Calculated properties

Q: What does transition-state theory on PBEsol with r²SCAN+rVV10's prefactor give for a single Ga adatom on Si(111), with one F on each top Si atom (remark: the same calculation in r2SCAN+rVV10 missed its lab check on barriers; an idealized termination)?
A: The single-path hopping rate in the most favorable direction at 25 °C is 9.8e+09 s⁻¹ and the single-path hopping rate in the most favorable direction at 100 °C is 2.7e+10 s⁻¹.

Q: What does transition-state theory on RPBE with r²SCAN+rVV10's prefactor give for an adsorbed Ag monomer on compressively strained Cu(100) (3%, biaxial) (remark: not checked against measurements)?
A: The single-path hopping rate in the most favorable direction at 25 °C is 2.4e+07 s⁻¹, the single-path hopping rate in the most favorable direction at 100 °C is 2.4e+08 s⁻¹, the single-path hopping rate in the most favorable direction at 250 °C is 3.2e+09 s⁻¹ and the single-path hopping rate in the most favorable direction at 400 °C is 1.4e+10 s⁻¹.